DFT results

Calculations on ordered Ba0.25Sr0.75O (space group Pm-3m) with r²SCAN+rVV10 yield an electrons' distance to the next band at their edge of 0.00 eV, a holes' least distance to the next band, among the states near their edge of 0.00 eV, a hole mass in the lightest direction of 0.92 mₑ, a hole mass in the heaviest direction of 0.92 mₑ, a distance from the holes' edge to the other spin's of 0.00 eV and a holes' distance to the next band at their edge of 0.00 eV.
Calculations on Fe7Co2 (space group P-3m1) with r2SCAN yield a net magnetic moment of 2.45 μB per atom.